Computed values

r²SCAN on r²SCAN+rVV10 geometries predicts that one Kr atom in vitreous ZrSiO4 (at one cell's bottleneck, in a ring of 3 Zr, 2 Si and 5 O atoms, centred 2.14 Å from the nearest atom of the undisturbed glass, closest contact Kr to O 2.56 Å) (remark: not checked against measurements; a learned potential made the glass; bonds of the glass change) has a permeation barrier (highest point on the lowest-barrier path through the glass, relative to the free gas) of 3.57 eV and a diffusion barrier (highest point on the lowest-barrier path through the glass, relative to the lowest-energy site) of 2.65 eV.
r²SCAN+rVV10 predicts that one Ar atom in vitreous Zr2Al2O7 (at one cell's bottleneck, in a ring of 1 Al, 4 Zr and 5 O atoms, centred 1.73 Å from the nearest atom of the undisturbed glass, closest contact Ar to O 2.38 Å) (remark: not checked against measurements; a learned potential made the glass; bonds of the glass change; a lower path may be missing) has a permeation barrier (highest point on the lowest-barrier path through the glass, relative to the free gas) of 5.23 eV, a diffusion barrier (highest point on the lowest-barrier path through the glass, relative to the lowest-energy site) of 3.94 eV and a ZPVE contribution to the permeation energy barrier of 0.04 eV.
r²SCAN on r²SCAN+rVV10 geometries gives one CO molecule in vitreous GeS2 (diffusion bottleneck in a single cell, its center 2.21 Å from the closest atom of the guest-free glass, closest contact d(C–S) = 2.79 Å) (remark: not checked against measurements; a learned potential made the glass) a permeation barrier (highest point on the lowest-barrier path through the glass, relative to the free gas) of 0.77 eV and a diffusion barrier (highest point on the lowest-barrier path through the glass, relative to the lowest-energy site) of 0.85 eV.
r²SCAN on r²SCAN+rVV10 geometries predicts that one Ar atom in amorphous LaAlO3 (at one cell's bottleneck, in a ring of 1 Al, 4 La and 5 O atoms, centred 1.65 Å from the nearest atom of the undisturbed glass, closest contact Ar to O 2.60 Å) (remark: not checked against measurements; a learned potential made the glass; bonds of the glass change) has a permeation barrier (highest point on the lowest-barrier path through the glass, relative to the free gas) of 2.88 eV and a diffusion barrier (highest point on the lowest-barrier path through the glass, relative to the lowest-energy site) of 1.79 eV.